DFT results

Compound, Symmetry, Theory, Volume [Å^3/atom]
MgSiTeO5, C2/c, r²SCAN+rVV10, 13